Computed values

Calculations on MgAl₂Se₄(010) (No. 62) with r²SCAN+rVV10 yield a surface energy of 0.69 J/m2. With r²SCAN+rVV10, we obtain for Cu₃AsTe₄(001) (No. 8) a surface energy of 0.37 J/m2. Calculations on (NH₄)₅KTa₆Cl₂₀(001) (No. 8) with r²SCAN (remark: may be polar) yield a surface energy of 0.16 J/m2. With r²SCAN+U, we obtain for CaLaCuFeO₅(110) (No. 99) a surface energy of 1.37 J/m2. With GGA-PBEsol, we obtain for the (031) surface of Sc2Nb3Mn9Al (Imma) a surface energy of 2.84 J/m2. With r²SCAN, we obtain for the (102) surface of NiTi6N7 (P21/m) a surface energy of 1.34 J/m2. With r²SCAN, we obtain for CoNiIr₂(213) (No. 119) a surface energy of 2.50 J/m2. Calculations on TlAuS₂(100) (No. 127) with r²SCAN yield a surface energy of 0.18 J/m2. Calculations on the (111) surface of Ba8Mn8O21 (C2) with r²SCAN yield a surface energy of 1.01 J/m2. With r²SCAN, we obtain for the (112) surface of V2Fe2C3 (C2/m) a surface energy of 1.40 J/m2. Calculations on a (001) slab of vanadium monophosphide (VP) (No. 109) with r²SCAN yield a surface energy of 2.46 J/m2. Calculations on CsAgMoS₄(100) (No. 3) with r²SCAN+rVV10 yield a surface energy of 0.13 J/m2. Calculations on Fe₇Al(131) (No. 12) with r²SCAN yield a surface energy of 2.45 J/m2. Calculations on Hf₂Co₂H(001) (No. 64) with GGA-PBEsol yield a surface energy of 2.03 J/m2. With r²SCAN+rVV10, we obtain for Zn₃TeSe₂(010) (No. 44) a surface energy of 0.49 J/m2. Calculations on Mn₂₄Pd₅(001) (No. 5) with r²SCAN yield a surface energy of 1.54 J/m2. With r²SCAN+rVV10, we obtain for TlInO₂(OH)₂(10-1) (No. 6) (remark: may be polar) a surface energy of 1.07 J/m2. With r²SCAN, we obtain for Cd₆GaCr₁₆GeAsS₃₁(001) (No. 8) (remark: may be polar) a surface energy of 0.78 J/m2. With r²SCAN, we obtain for HfNbMn₃Al(20-21) (No. 186) a surface energy of 2.25 J/m2. Calculations on Mg₂SiSe₄(110) (No. 82) with r²SCAN+rVV10 (remark: perhaps lowered by a distortion) yield a surface energy of 0.59 J/m2. Calculations on BiHfCl₇(010) (No. 26) with r²SCAN+rVV10 (remark: perhaps lowered by a distortion) yield a surface energy of 0.12 J/m2. Calculations on the (12-38) surface of CsRb2TlAt4 (R-3m) with r²SCAN+rVV10 yield a surface energy of 0.20 J/m2. Calculations on the (101) surface of Fe2RuGe7 (I4/mmm) with r²SCAN yield a surface energy of 1.13 J/m2. Calculations on Sr₂Ge₃O₈(021) (No. 12) with r²SCAN yield a surface energy of 0.74 J/m2. With r²SCAN, we obtain for Cs₁₅Bi(PO₄)₄Se₄(121) (No. 1) a surface energy of 0.19 J/m2. Calculations on GeSeS₂(120) (No. 19) with r²SCAN yield a surface energy of 0.35 J/m2. With r²SCAN, we obtain for the (111) surface of SmGdCrNiSi4 (Pmmn) a surface energy of 1.53 J/m2. Calculations on the (010) surface of V2Os2H3 (Pbam) with r²SCAN yield a surface energy of 1.84 J/m2. With r²SCAN+rVV10, we obtain for CdI2-type cobaltous bromide(01-13) a surface energy of 0.44 J/m2. With r²SCAN+rVV10, we obtain for the (010) surface of PrB2O4Cl (P21) a surface energy of 0.34 J/m2. With r²SCAN, we obtain for Pb₂HgF₆(021) (No. 64) a surface energy of 0.32 J/m2. Calculations on Ti₄ON₄(201) (No. 8) with r²SCAN yield a surface energy of 1.26 J/m2.